Simulation summary

silica, (0001) film, about 7 Å thick, with S for the outermost O by HSE06@PBE -> theoretical energy gap 4.20 eV
otavite (CdCO3) (R-3c) by PBE+D3(BJ) -> theoretical energy gap 2.89 eV
rhombohedral Sb2Se2Te (R3m) by HSE06@PBE (remark: doubtful: the step to a band edge, which was taken from another method's bands, may not hold here) -> theoretical energy gap 0.21 eV
BiSb (R3m), (11-20) surface, 8.8 Å film by HSE06 -> theoretical energy gap 0.32 eV
monoclinic CoNiSi2 (P21), (001) surface, 13.3 Å film by revPBE -> theoretical energy gap 0.00 eV
trigonal ordered In0.5Ga0.5Se (P3m1), sheet, 2 layers by HSE06 -> theoretical energy gap 1.82 eV
orthorhombic BiMg2 (Amm2), (010) surface, 7.1 Å film by r2SCAN -> theoretical energy gap 0.00 eV
tetragonal ordered In0.4Ga0.6P0.2As0.8 (I-4m2), (100) surface, 4.1 Å film by PBE+D3(BJ) -> theoretical energy gap 1.27 eV